First-principles data

## BiCuP2Se6 in R-3
r²SCAN shifted to the HSE06 gap+SOC results
n(E ⊥ c) at 589 nm: 4.54
nc(589 nm): 3.53

## HfTaAl6 in P4/mmm
r²SCAN results
colour parameter L*: 77
a*: 0.00
CIELAB b*: -5
CIELAB chroma C*: 5